Calculated properties

LC-ωPBE-D3(BJ)/SMD//B3LYP-D4 with no outer waters gives the reaction [Ga(H2O)6]³⁺ + C5HF6O2⁻ ⇌ [Ga(C5HF6O2)(H2O)4]²⁺ + 2 H2O in aqueous solution (ligand, in any protonation state: hexafluoroacetylacetonate) (remark: the same calculation in ωB97M-V/SMD missed its lab check; the method's mean absolute error on like measurements is 8.8 log units) a lg K for complex formation at 25 °C of 10.3.

ωB97M-V/SMD//B3LYP-D4 with no outer waters gives the aqueous equilibrium [Ga(H2O)6]³⁺ + C4H4NO2⁻ ⇌ [Ga(C4H5NO2)(OH)(H2O)4]²⁺ + H2O (ligand, in any protonation state: succinimidate) (remark: this method missed its lab check; the method's mean absolute error on like measurements is 8.1 log units) a lg K for complex formation at 25 °C of 15.3 and a ΔrG° at 25 °C of -87.2 kJ/mol.

PBE0-D3(BJ)/SMD//B3LYP-D4 with 12 explicit outer waters gives the reaction [Ni(H2O)6]²⁺ + C3H6NO3⁻ ⇌ [Ni(C3H6NO3)(H2O)4]⁺ + 2 H2O in aqueous solution (ligand, in any protonation state: L-serinate) (remark: the same calculation in ωB97M-V/SMD missed its lab check; the method's mean absolute error on like measurements is 2.2 log units) a lg K for complex formation at 25 °C of 12.0.

r²SCAN-D4/SMD//B3LYP-D4 with no outer waters predicts that the aqueous equilibrium [Cu(H2O)6]²⁺ + C5H7O2⁻ ⇌ [Cu(C5H7O2)(H2O)4]⁺ + 2 H2O (ligand, in any protonation state: acetylacetonate) (remark: the same calculation in ωB97M-V/SMD missed its lab check; the method's mean absolute error on like measurements is 8.8 log units) has a lg K for complex formation at 25 °C of 22.3.

r²SCAN-D4/SMD//B3LYP-D4 with no outer waters gives the reaction [Pd(NH3)(H2O)3]²⁺ + NH3 ⇌ [Pd(NH3)2(H2O)2]²⁺ + H2O in aqueous solution (remark: the same calculation in ωB97M-V/SMD missed its lab check; the method's mean absolute error on like measurements is 8.8 log units) a lg K for complex formation at 25 °C of 13.9.

r²SCAN-D4/SMD//B3LYP-D4 with 12 explicit outer waters predicts that the aqueous equilibrium [Ru(H2O)6]³⁺ + CH3O3S⁻ ⇌ [Ru(CH3O3S)(H2O)5]²⁺ + H2O (ligand, in any protonation state: methanesulfonate) (remark: the same calculation in ωB97M-V/SMD missed its lab check; the method's mean absolute error on like measurements is 1.9 log units) has a lg K for complex formation at 25 °C of 0.6.

r²SCAN-D4/SMD//B3LYP-D4 with 12 explicit outer waters gives the aqueous equilibrium [Ni(H2O)6]²⁺ + C10H12N2O8⁴⁻ ⇌ [Ni(C10H12N2O8)(H2O)]²⁻ + 5 H2O (ligand, in any protonation state: ethylenediaminetetraacetate) (remark: the same calculation in ωB97M-V/SMD missed its lab check; the method's mean absolute error on like measurements is 1.9 log units; a species may have a lower form) a lg K for complex formation at 25 °C of 37.1.

ωB97M-V/SMD//B3LYP-D4 with no outer waters gives the reaction of aqueous [Ag(H2O)5]⁺ with I⁻ yielding dissolved [AgI(H2O)] plus 4 H2O (remark: this method missed its lab check; the method's mean absolute error on like measurements is 8.1 log units; a structure keeps a stray imaginary mode) a lg K for complex formation at 25 °C of 13.4 and a ΔrG° at 25 °C of -76.7 kJ/mol.

PBE0-D3(BJ)/SMD//B3LYP-D4 with 12 explicit outer waters predicts that the binding of the H2PO4⁻ anion to [Ba(H2O)9]²⁺ yielding [Ba(H2PO4)(H2O)8]⁺ + H2O in water (ligand, in any protonation state: phosphate) (remark: the same calculation in ωB97M-V/SMD missed its lab check; the method's mean absolute error on like measurements is 2.2 log units) has a lg K for complex formation at 25 °C of 0.2.

ωB97M-V/SMD//B3LYP-D4 with 12 explicit outer waters gives the aqueous equilibrium [Zn(H2O)6]²⁺ + NO3⁻ ⇌ [Zn(NO3)(H2O)5]⁺ + H2O (ligand, in any protonation state: nitrate) (remark: this method missed its lab check; the method's mean absolute error on like measurements is 1.8 log units) a lg K for complex formation at 25 °C of 0.4 and a ΔrG° at 25 °C of -2.2 kJ/mol.

ωB97M-V/SMD//B3LYP-D4 with 12 explicit outer waters predicts that [Au(NH3)2(H2O)2]³⁺(aq) + NH3(aq) ⇌ [Au(NH3)3(H2O)]³⁺(aq) + H2O (remark: this method missed its lab check; the method's mean absolute error on like measurements is 1.8 log units; a structure keeps a stray imaginary mode) has a lg K for complex formation at 25 °C of 13.2 and a ΔrG° at 25 °C of -75.1 kJ/mol.

ωB97M-V/SMD//B3LYP-D4 with 12 explicit outer waters predicts that the reaction [Cu(H2O)6]²⁺ + CN⁻ ⇌ [Cu(CN)(H2O)4]⁺ + 2 H2O in aqueous solution (ligand, in any protonation state: cyanide) (remark: this method missed its lab check; the method's mean absolute error on like measurements is 1.8 log units) has a lg K for complex formation at 25 °C of 11.0 and a ΔrG° at 25 °C of -62.7 kJ/mol.

PBE0-D3(BJ)/SMD//B3LYP-D4 with no outer waters gives [Ti(H2O)6]³⁺(aq) + F⁻(aq) ⇌ [TiF(H2O)5]²⁺(aq) + H2O (remark: the same calculation in ωB97M-V/SMD missed its lab check; the method's mean absolute error on like measurements is 8.8 log units) a lg K for complex formation at 25 °C of 28.3.

LC-ωPBE-D3(BJ)/SMD//B3LYP-D4 with no outer waters predicts that the aqueous equilibrium [Ga(H2O)6]³⁺ + I⁻ ⇌ [GaI(H2O)5]²⁺ + H2O (remark: the same calculation in ωB97M-V/SMD missed its lab check; the method's mean absolute error on like measurements is 8.8 log units) has a lg K for complex formation at 25 °C of 5.3.

r²SCAN-D4/SMD//B3LYP-D4 with no outer waters gives the aqueous equilibrium [Co(H2O)6]²⁺ + C2H7NO ⇌ [Co(C2H7NO)(H2O)4]²⁺ + 2 H2O (ligand, in any protonation state: ethanolamine) (remark: the same calculation in ωB97M-V/SMD missed its lab check; the method's mean absolute error on like measurements is 8.8 log units) a lg K for complex formation at 25 °C of 6.6.

LC-ωPBE-D3(BJ)/SMD//B3LYP-D4 with no outer waters gives the aqueous-phase ligand substitution [Ru(H2O)6]²⁺ + C3H2O4²⁻ → [Ru(C3H2O4)(H2O)4] + 2 H2O (ligand, in any protonation state: malonate) (remark: the same calculation in ωB97M-V/SMD missed its lab check; the method's mean absolute error on like measurements is 8.8 log units) a lg K for complex formation at 25 °C of 15.9.

ωB97M-V/C-PCM//B3LYP-D4 with no outer waters predicts that the reaction of [Fe(H2O)6]³⁺ with C2H4NO2⁻ in water to give [Fe(C2H5NO2)(OH)(H2O)4]²⁺ and H2O (ligand, in any protonation state: glycinate) (remark: the same calculation in ωB97M-V/SMD missed its lab check) has a lg K for complex formation at 25 °C of 36.0.

r²SCAN-D4/SMD//B3LYP-D4 with no outer waters predicts that the reaction [Al(H2O)6]³⁺ + C6H4NO2⁻ ⇌ [Al(C6H4NO2)(H2O)4]²⁺ + 2 H2O in aqueous solution (ligand, in any protonation state: picolinate) (remark: the same calculation in ωB97M-V/SMD missed its lab check; the method's mean absolute error on like measurements is 8.8 log units) has a lg K for complex formation at 25 °C of 17.0.

PBE0-D3(BJ)/SMD//B3LYP-D4 with no outer waters predicts that the reaction [In(H2O)6]³⁺ + C5HF6O2⁻ ⇌ [In(C5HF6O2)(H2O)4]²⁺ + 2 H2O in aqueous solution (ligand, in any protonation state: hexafluoroacetylacetonate) (remark: the same calculation in ωB97M-V/SMD missed its lab check; the method's mean absolute error on like measurements is 8.8 log units) has a lg K for complex formation at 25 °C of 7.9.

PBE0-D3(BJ)/SMD//B3LYP-D4 with no outer waters gives the aqueous complexation reaction [TiF2(H2O)4]⁺ + F⁻ = [TiF3(H2O)3]⁰ + H2O (remark: the same calculation in ωB97M-V/SMD missed its lab check; the method's mean absolute error on like measurements is 8.8 log units) a lg K for complex formation at 25 °C of 16.5.

ωB97M-V/SMD//B3LYP-D4 with no outer waters gives [Ga(H2O)6]^3+ + C3H5NO2S^2- = [Ga(C3H5NO2S)(H2O)3]^+ + 3 H2O (aqueous) (ligand, in any protonation state: L-cysteinate) (remark: this method missed its lab check; the method's mean absolute error on like measurements is 8.1 log units) a lg K for complex formation at 25 °C of 41.2 and a ΔrG° at 25 °C of -235.2 kJ/mol.

DLPNO-CCSD(T)/CBS//B3LYP-D4 plus ωB97M-V/SMD solvation with no outer waters gives the reaction [Pd(H2O)4]²⁺ + NH2OH ⇌ [Pd(NH2OH)(H2O)3]²⁺ + H2O in aqueous solution (ligand, in any protonation state: hydroxylamine) (remark: the same calculation in ωB97M-V/SMD missed its lab check; the method's mean absolute error on like measurements is 9.5 log units) a lg K for complex formation at 25 °C of 12.2.

ωB97M-V/C-PCM//B3LYP-D4 with no outer waters gives the substitution of H2O in [AuBr(H2O)3]²⁺ by Br⁻ to give [AuBr2(H2O)2]⁺ in water (remark: the same calculation in ωB97M-V/SMD missed its lab check) a lg K for complex formation at 25 °C of 30.8.

LC-ωPBE-D3(BJ)/SMD//B3LYP-D4 with no outer waters predicts that the aqueous-phase ligand substitution [Co(H2O)6]²⁺ + CO3²⁻ → [Co(CO3)(H2O)4] + 2 H2O (ligand, in any protonation state: carbonate) (remark: the same calculation in ωB97M-V/SMD missed its lab check; the method's mean absolute error on like measurements is 8.8 log units) has a lg K for complex formation at 25 °C of 16.8.